aqueous conversion of [Al(C2H4NO2)2(H2O)2]⁺ (octahedral, singlet, ligand bound by 2 amine N and 2 carboxyl O) to [Al(C2H4NO2)(C2H5NO2)(OH)(H2O)2]⁺ (octahedral, singlet, ligand bound by 1 amine N and 2 carboxyl O, protonated at amine N), balanced by liquid water; ligand, in any protonation state: glycinate
functional: LC-ωPBE-D3(BJ)/SMD//B3LYP-D4 with no outer waters
remark: not checked against measurements
ΔG°(25 °C): 22.5 kJ/mol